Simulation summary

compound & space group & method & result \\
\hline
CeCdSn2 & P4/mmm & r²SCAN & sizes of spin moments (with spin-orbit coupling, Ce) 0.89 μB \\
Li$_{2}$FeW$_{2}$O$_{8}$ & P$\bar{1}$, No. 2 & r2SCAN+U & sizes of spin moments (with spin-orbit coupling, Fe) 3.42 μB \\